Simulation summary

Formula & System & Theory & Remark & Result \\
\hline
Be on Ru's site in amorphous Ru70Ta30 & mean over sites & r²SCAN & not checked against measurements; a learned potential made the glass; some hops differ from the host atom's; sites were chosen for an easy hop of the host's atom & binding energy to a neighbouring Ru vacancy (positive if they attract) -0.02 eV \\
substitutional hafnium on an ruthenium site in a-Ru$_{50}$Zr$_{50}$ & mean over sites & PBEsol on r²SCAN geometries & not checked against measurements; a learned potential made the glass; some hops differ from the host atom's; sites were chosen for an easy hop of the host's atom & binding energy to a neighbouring Ru vacancy (positive if they attract) -0.35 eV \\
V-for-Ru substitution in amorphous Ru$_{37}$Ta$_{37}$N$_{26}$ & mean over sites & PBEsol on r²SCAN geometries & not checked against measurements; a learned potential made the glass; only 1 site gave a value; sites were chosen for an easy hop of the host's atom & binding energy to a neighbouring Ru vacancy (positive if they attract) 0.42 eV; activation energy of the vacancy hop relative to Ru's own (barrier difference less binding) -1.14 eV \\
substitutional gallium on an ruthenium site in a-Ru$_{46}$W$_{28}$N$_{26}$ & mean over sites & RPBE on r²SCAN geometries & not checked against measurements; a learned potential made the glass; only 2 sites gave a value; sites were chosen for an easy hop of the host's atom & binding energy to a neighbouring Ru vacancy (positive if they attract) 0.32 eV \\
Si on Ru's site in amorphous Ru46W28N26 & mean over sites & RPBE on r²SCAN geometries & not checked against measurements; a learned potential made the glass; some hops differ from the host atom's; only 1 site gave a value; sites were chosen for an easy hop of the host's atom & binding energy to a neighbouring Ru vacancy (positive if they attract) 0.30 eV; activation energy of the vacancy hop relative to Ru's own (barrier difference less binding) -1.27 eV \\
V-for-Ru substitution in amorphous Ru$_{50}$Zr$_{50}$ & mean over sites & RPBE on r²SCAN geometries & not checked against measurements; a learned potential made the glass; some hops differ from the host atom's; sites were chosen for an easy hop of the host's atom & binding energy to a neighbouring Ru vacancy (positive if they attract) -0.28 eV \\